{"compound": "TlPd2Se3", "space_group": "P-3m1, trigonal", "method": "r2SCAN+rVV10", "ρ [g cm⁻³]": 8.04, "energy relative to competing phases [meV atom⁻¹]": -59, "cohesive energy [eV per atom]": 3.67}
{"compound": "ThPb", "space_group": "P-6m2", "experimental value": "ThPb (tetragonal, related to α-ThSi2, I41/amd): density = 12.51 g/cm³ (X-ray density, X-ray powder diffraction)", "method": "r2SCAN", "ρ [g cm⁻³]": 10.22, "cohesive energy [eV per atom]": 4.59, "N(E_F) [per eV per atom]": 0.288}